{"formula": "CoPt4Zn", "sg": "P4/mmm", "xc": "hybrid DFT (HSE06)", "theoretical VBM–CBM gap [eV]": 0.0}
{"formula": "NaGaGe", "sg": "#194", "case": "using the NaGaSi cell parameters", "xc": "DFT (r2SCAN)", "theoretical VBM–CBM gap [eV]": 0.4}